Simulation summary

crystal; space group; system; theory; result
KYS2; R-3m; +1.5% uniaxial strain along [11-20], other dimensions held; DFT (r2SCAN); "average distance from each atom to its closest neighbor 2.871 Å; smallest first-neighbour distance of potassium 3.192 Å; distance from K to its farthest first-shell neighbor 3.216 Å"
Mo1 Re1 Se4; -; 2D sheet, on the lattice of MoReS4; DFT (PBE); "average distance from each atom to its closest neighbor 2.517 Å; vertical distance between the top and bottom atoms 3.692 Å; mean distance between the selenium site and the 3 closest atoms 2.537 Å"
double perovskite Ca2TiSiO6; -; +2.4% uniaxial strain along [001], other dimensions held; DFT (PBE); "average distance from each atom to its closest neighbor 1.988 Å; smallest first-neighbour distance of titanium 1.950 Å; distance from Ti to its farthest first-shell neighbor 1.994 Å"
rutile tungsten dioxide; P4_2/mnm; on the lattice of IrO2; DFT (r2SCAN); "average distance from each atom to its closest neighbor 1.928 Å; mean distance between the tungsten site and the 6 closest atoms 1.994 Å"